Simulation summary

dried amorphous SiO₂ with 1.4 × 10¹⁴ free OH/cm² and strained, exposed surface Si, Si2H6 adsorbed, 1.45 nm² supercell; HSE06-D3(BJ)//r²SCAN+rVV10 (remark: not checked against measurements; a lower, reacted state exists; one patch of a glass that a learned potential made; the slab has a lower form); molecular adsorption energy (negative if bound) -0.66 eV